Calculated properties

[Cu(OH)(H2O)] in water (geometry: linear, multiplicity: 1) was studied in B3LYP-D4/C-PCM with no outer waters, where its d(Cu–OH) equals 1.836 Å and its Cu–O(H2O) bond length equals 1.924 Å.
the combined attack of H3PO4(aq) and H3O⁺(aq) that cleaves the Si–N bond in silicon nitride modeled as the cluster Si(NHSiH3)3-NH2 (3 additional explicit water molecules, 1 M preassociated etchant, associative pathway) was studied in B3LYP-D4/C-PCM (remark: this method missed its lab check; ωB97M-V's Si-N barriers are far below those from measured etch rates), where its Gibbs energy change at 25 °C on going from the structure at the foot of the ωB97M-V barrier to the one at its top equals 9.3 kJ/mol.
the gas-phase ion-pair formation e⁻ + RuHCl3 → RuHCl2⁺ + Cl⁻ + e⁻ was studied in r²SCAN-D4//ωB97X-D3(BJ) (remark: not checked against measurements; a ground state's spin is unsure), where its thermochemical onset at 0 K equals 8.53 eV.
the conversion of adsorbed CH3NCCH and adsorbed oxygen into adsorbed CH2NCCH and adsorbed OH on Ru(10-11) was studied in r²SCAN+rVV10//rev-vdW-DF2 (remark: not checked against measurements), where its reaction energy relative to isolated adsorbed species, without coadsorbate interactions equals 0.54 eV.
the aqueous cleavage of the Mo-O bond of MoO2(OH)-OMoO2OH (a cluster model of MoO3) by H2SO4 (3 further explicit waters, etchant at 1 mol/L, its parts already together, a path on which the metal first binds the new group) was studied in LC-ωPBE-D3(BJ)/SMD//B3LYP-D4 (remark: this method missed its lab check; the change with temperature is unreliable; rough, as its top isn't a saddle; the metal has fewer neighbors than in many solids, so may react far more easily than its film; the metal may hold too few waters; ωB97M-V's barriers on metals are below measured ones; forms with a further bridge, which can be much lower, were left out), where its log10 k (Eyring, per bond, k in s⁻¹, 80 °C, 1 M preassociated etchant) equals 4.9 and its log10 k (Eyring, per bond, k in s⁻¹, 160 °C, 1 M preassociated etchant) equals 4.1.
Within r²SCAN+rVV10//rev-vdW-DF2, the MoI4 adsorbate on Mo(321) (remark: the same calculation in rev-vdW-DF2 missed its lab check on binding energies; some starts fell apart, so it may be short-lived) is found to have a harmonic-oscillator adsorption free energy at 10 Pa, 200 °C of -5.72 eV, a harmonic-oscillator adsorption free energy at 10 Pa, 300 °C of -5.42 eV and a harmonic-oscillator adsorption free energy at 10 Pa, 400 °C of -5.13 eV.
Within ωB97M-V without VV10//ωB97X-D3(BJ), gaseous RuH4 (name: ruthenium tetrahydride) (remark: not checked against measurements) is found to have an average static electronic dipole polarizability of 6.00 Å³.
[FeF2(H2O)4]⁺(aq) + F⁻(aq) ⇌ [FeF3(H2O)3](aq) + H2O was studied in r²SCAN-D4/SMD//B3LYP-D4 with 12 explicit outer waters (remark: the same calculation in ωB97M-V/SMD missed its lab check; the method's mean absolute error on like measurements is 1.9 log units), where its decadic logarithm of the complexation constant at 25 °C equals 2.4.
the breakup of the free TiCl3(NC4H8)⁻ ion into separated TiCl3 and NC4H8⁻ fragments (ligand: pyrrolidino) was studied in ωB97M-V//ωB97X-D3(BJ) (remark: not checked against measurements), where its D(0 K) equals 4.69 eV.
Within HSE06 (partly with r²SCAN force constants) + T-matrix and Boltzmann transport, Nb on Ga's site in wurtzite GaN (P63mc) (charge +2, no free-carrier scattering, 1e20 defects/cm³) (remark: the same calculation in r2SCAN missed its lab check on dopants that give free carriers; the defect's scattering is probably a little low; from a small supercell, whose images affect the defect strongly) is found to have an average rate of phonon scattering by defects at 1 THz from bond-stiffness changes alone of 0.050 ns⁻¹, an average rate of phonon scattering by defects at 1.5 THz from bond-stiffness changes alone of 0.25 ns⁻¹, an average rate of phonon scattering by defects at 2 THz from bond-stiffness changes alone of 0.77 ns⁻¹, an average rate of phonon scattering by defects at 3 THz from bond-stiffness changes alone of 3.6 ns⁻¹, an average rate of phonon scattering by defects at 4 THz from bond-stiffness changes alone of 12 ns⁻¹ and an average rate of phonon scattering by defects at 6 THz from bond-stiffness changes alone of 35 ns⁻¹.
Within r2SCAN, an O atom (bonded to 1 In, 1 Ga and 1 Zn; 2.92 Å from the defect) at an O vacancy (charge 0; the missing O was bonded to 2 In, 1 Ga and 1 Zn; nearest metals In at 1.9 Å, In at 2.2 Å, Ga at 2.4 Å, Zn at 3.0 Å and Zn at 3.4 Å) in a-InGaZnO (In:Ga:Zn = 2:1:3) (remark: such values missed their lab check; a learned potential made the glass; includes a lasting rearrangement of the glass) is found to have a C_Q (e²qQ/h) of ¹⁷O of 4.57 MHz and a quadrupolar asymmetry of 0.15.
Within PBEsol, interstitial S at the 60° dislocation with Burgers vector b = 1/2⟨110⟩ in Rh (Fm-3m) (b = 1/2⟨110⟩, line direction ⟨110⟩, slip plane (111), defect spacing of 8.0 Å along the line) (remark: the same calculation in r2SCAN missed its lab check in other metals) is found to have a segregation energy to the dislocation, sign chosen so that positive means attraction of 2.09 eV.